{"compound": "the Σ3 (110)/(114)[1-10] asymmetric tilt grain boundary in CsCl-type NiAl", "method": "r2SCAN meta-GGA", "remark": "not checked against measurements", "work of separation, W_sep [J/m²]": 3.52}
{"compound": "bcc W(110)/H (7 atoms/nm²)/bcc W(110) interface", "system": "written bottom/top, parallel close-packed rows", "method": "RPBE", "remark": "the same calculation in r2SCAN missed its lab check; an idealized interface", "minimum work of separation [J/m²]": 5.01}